First-principles data

Cu$_4$Ga$_3$AlSe$_8$ [P1, #1] was studied in r2SCAN, where its hole polaron mass equals 0.56 m_e.
Within r2SCAN+U, Ca$_2$W$_3$O$_8$ [Cm, #8] is found to have a hole polaron mass of 7.6 m_e.
Hg$_2$GeSe$_4$ [I$\bar{4}$, #82] was studied in r2SCAN+rVV10 and r2SCAN, where its hole polaron mass equals 0.72 m_e.
InGeSe [R-3m] was studied in r2SCAN+rVV10 and r2SCAN, where its hole polaron mass equals 0.17 m_e.
Sr$_4$Bi$_2$O [P2$_1$/m, #11] was studied in r2SCAN+rVV10 and r2SCAN, where its hole polaron mass equals 0.39 m_e.
CdI2-type GeI2 [P-3m1] was studied in r2SCAN+rVV10 and r2SCAN, where its hole polaron mass equals 3.7 m_e.
Al(SeO$_4$)F [C2/c, #15] was studied in r2SCAN, where its hole polaron mass equals 14 m_e.
Al$_3$RhS$_6$ [R$\bar{3}$, #148] was studied in r2SCAN, where its hole polaron mass equals 3.3 m_e.
Within r2SCAN, LiDySe2 [R-3m] is found to have a hole polaron mass of 1.4 m_e.
MgZrPt$_2$Sb$_2$ [I$\bar{4}$2d, #122] was studied in r2SCAN, where its hole polaron mass equals 0.20 m_e.
Within r2SCAN+rVV10 and r2SCAN, Cd$_4$TeSe$_3$ [Pmm2, #25] is found to have a hole polaron mass of 0.54 m_e.
Within r2SCAN, yttrium dititanate [C2/m, #12] is found to have a hole polaron mass of 7.2 m_e.
Within r2SCAN, Hg$_2$SnSiP$_4$ [I$\bar{4}$, #82] is found to have a hole polaron mass of 0.42 m_e.
Within r2SCAN, LuCuS$_2$ [Pnma, #62] is found to have a hole polaron mass of 1.2 m_e.
Within r2SCAN, ZnIn$_2$SnO$_6$ [R3, #146] is found to have a hole polaron mass of 12 m_e.
Within r2SCAN+rVV10 and r2SCAN, GeAsS [Pnna, #52] is found to have a hole polaron mass of 0.73 m_e.
thenardite-type cadmium orthosilicate was studied in r2SCAN, where its hole polaron mass equals 8.4 m_e.
Within r2SCAN, SrDy$_2$S$_4$ [Pnma, #62] is found to have a hole polaron mass of 1.8 m_e.